{"compound": "LaRu3Si2", "space_group": "P6/mmm", "system": "Ca substituting for La, 1 in 6", "method": "DFT-PBEsol", "remark": "doubtful: the cells may differ in a second way, such as a distortion that only some of them made, so their differences needn't come from the stated change", "DOS within ~0.4 eV of EF [states/eV per atom]": 0.853}
{"compound": "TaNbAl6", "space_group": "No. 12", "system": "neutral Nb-on-Al antisite defect (next to 8 Al, 3 Nb and 1 Ta), 24-atom simulation cell", "method": "DFT-PBEsol", "DOS within ~0.4 eV of EF [states/eV per atom]": 0.330}
{"compound": "NbCu2", "space_group": "No. 227", "system": "neutral Nb-on-Cu antisite defect, 24-atom cell, Cu-rich growth conditions", "method": "PET-MAD-S 1.6 (machine-learned potential)", "E_f [eV]": -0.2}
{"compound": "Ge2N2O", "space_group": "No. 36", "method": "SevenNet-0 (machine-learned potential)", "modulus of rigidity (Hill average) [GPa]": 52.90, "Young's modulus (Voigt–Reuss–Hill average) [GPa]": 127.2, "VRH Poisson's ratio": 0.203, "aggregate compressional wave velocity VP [km s⁻¹]": 5.681, "transverse acoustic velocity vT in polycrystalline form [km s⁻¹]": 3.470, "Debye temperature derived from elastic moduli [K]": 469.9}
{"compound": "γ-Y2Si2O7(010)", "system": "film 10.8 angstroms in thickness", "method": "PET-OMAD-S (machine-learned potential)", "surface energy γ [J m⁻²]": 1.1}
{"compound": "MgAg2", "space_group": "No. 12", "method": "DFT (LDA)", "remark": "doubtful: it includes the strain energy of another functional's geometry", "E_form [eV per atom]": -0.1}
{"compound": "ThIr2Si2", "space_group": "No. 129", "method": "DFT-r2SCAN", "length of lattice vector a [Å]": 4.177, "length of lattice vector c [Å]": 9.931}
{"compound": "In2S3(0001)", "space_group": "No. 167", "system": "film 8.9 angstroms in thickness", "method": "DFT-PBE", "EA [eV]": 5.1}
{"compound": "WO2", "space_group": "No. 63", "system": "neutral O-site vacancy, 24-atom simulation cell", "method": "DFT-PBEsol", "average outward displacement of the defect's nearest neighbors [Å]": -0.090, "maximum change in position of a host atom [Å]": 0.392}
{"compound": "KNaAu2(110)", "space_group": "No. 123", "system": "film 8.0 angstroms in thickness", "method": "RPBE", "surface energy γ [J m⁻²]": 0.3}
{"compound": "GaAlPSb(11-20)", "space_group": "No. 160", "system": "film 4.1 angstroms in thickness", "method": "HSE06@PBE", "E_vac − E_VBM [eV]": 5.7}
{"compound": "NaAlAsI(110)", "space_group": "No. 69", "system": "film 14.7 angstroms in thickness", "method": "DFT-PBE", "E_vac − E_VBM [eV]": 4.3}
{"compound": "Sn8Se5S3", "space_group": "Cm", "method": "rev-vdW-DF2", "V/N [Å³/atom]": 26}
{"compound": "RuIrCo", "space_group": "No. 156", "method": "MACE-MPA-0 (machine-learned potential)", "modulus of rigidity (Hill average) [GPa]": 167.7, "Young's modulus (Voigt–Reuss–Hill average) [GPa]": 421.1, "elastic stiffness c11 [GPa]": 583.6, "elastic stiffness c12 [GPa]": 199.2, "elastic stiffness c13 [GPa]": 137.1, "elastic stiffness c33 [GPa]": 488.3}
{"compound": "YSc3In2P3N3", "space_group": "No. 12", "method": "DFT (LDA)", "V/N [Å³/atom]": 17}
{"compound": "SnMoS2Se2", "space_group": "No. 156", "system": "neutral Mo-site vacancy (site 2 of 2), relative to the pure elements, supercell of 36 atoms", "method": "rSCAN", "remark": "doubtful: it includes the strain energy of another functional's geometry", "E_f [eV]": 4.8}